r2SCAN+rVV10 gives a free-standing ZrO2 slab (parent phase: polar orthorhombic Pca21, orientation: (100), cation layers: 3) (polar axis along c, clean surfaces) (remark: not checked against measurements; the film left that phase as it relaxed, and what it became depends on the search) an avg. bond length of surface O (CN = 2) of 2.02 Å, an average net atomic charge (Bader) of surface oxygen with 2 cation neighbors of -1.27 e, an avg. bond length of surface O (CN = 4) of 2.26 Å and an average net atomic charge (Bader) of surface oxygen with 4 cation neighbors of -1.33 e.

r2SCAN+rVV10 gives a freestanding (110)-oriented monoclinic HfO2 (P21/c) thin film with a thickness of 8 cation layers (in-plane lattice: relaxed, reference area: as cut, surfaces: bare) (remark: not checked against measurements) an avg. bond length of surface O (CN = 2) of 1.98 Å, an average net atomic charge (Bader) of surface oxygen with 2 cation neighbors of -1.25 e, an avg. bond length of surface O (CN = 3) of 2.10 Å and an average net atomic charge (Bader) of surface oxygen with 3 cation neighbors of -1.31 e.

r2SCAN+rVV10 gives a free-standing Hf0.5Zr0.5O2 slab (parent phase: polar orthorhombic Pca21, orientation: (001), cation layers: 3) (polar axis: c, ordering: alternate Hf and Zr planes, cell area: 26 Å², adsorbed per face: 2 H2O/cell, positive-to-negative face transfer: 1 H⁺/cell) (remark: not checked against measurements) an avg. O bond length (O CN = 2, positive polar face) of 2.02 Å, a mean net Bader charge of O coordinated to 2 metal atoms at the positive polar face of -1.29 e, a mean distance from OH to its 2 neighboring cations at the surface with positive polarization charge of 2.17 Å and an average Bader charge qB of OH bridging 2 cations on the positively polarised face of -0.68 e.

r2SCAN+rVV10 predicts that a free-standing (210) film of 2 cation layers cut from brookite (Pbca) TiO2 (indexed on a 9.2 × 5.4 × 5.1 Å cell, bare) (remark: not checked against measurements) has an avg. bond length of surface O (CN = 2) of 1.82 Å, an average net atomic charge (Bader) of surface oxygen with 2 cation neighbors of -1.02 e, an avg. bond length of surface O (CN = 3) of 1.95 Å and an average net atomic charge (Bader) of surface oxygen with 3 cation neighbors of -1.21 e.